Computed values

one Cu atom adsorbed on the Ta(110) slab with an applied equibiaxial tensile strain of 1.5%; r2SCAN+rVV10; adatom–Ta bond length (shortest) at the most stable site 2.56 Å; height above the topmost atom of the clean surface at the most stable adsorption site 1.86 Å; Bader charge at the most stable site -0.47 e; adatom spin moment magnitude (Hirshfeld) at the preferred adsorption site 0.00 μB